Simulation summary

We ran HSE06+D3 on a free-standing 2D crystal of rhombohedral CdI2 (#166) (4 layers) and found that its mean distance to the nearest neighbour is 3.001 Å, its height between the outermost atoms is 24.43 Å and its mean spacing of the layers is 7.003 Å.

We ran r²SCAN+SOC on neutral Li_i in monoclinic InB4Sb5 (#8) (30-atom cell, from the pure elements) (remark: doubtful: it includes the strain energy of another functional's geometry) and found that its formation energy is 0.5 eV.